DFT results

Compound; Case; Method; Remark; Result
a-SiO2/a-InGaZnO4 interface with a nearby oxygen vacancy; a-InGaZnO4 side of interface 2, d = 0.7 Å; r2SCAN meta-GGA; "one site in one model; one charge is only metastable; the glass itself may hold the carrier; a lower structure may be missing; the same calculation in HSE06 missed its lab check"; thermodynamic transition level ε(+2/0) relative to the valence band maximum of amorphous InGaZnO4 2.26 eV
oxygen interstitial close to the amorphous Al2O3/amorphous InGaZnO4 interface; 2.3 Å into the amorphous Al2O3 from interface 1, bonded to 1 Al + 1 In + 1 O at charge +1, bonded to 2 Al + 1 In at charge -2; TASK; "one site in one model; the glass itself may hold the carrier; includes a wider rearrangement of the stack; not converged with the cell's size; the same calculation in HSE06 missed its lab check"; thermodynamic transition level ε(0/-2) relative to the valence band maximum of amorphous InGaZnO4 0.65 eV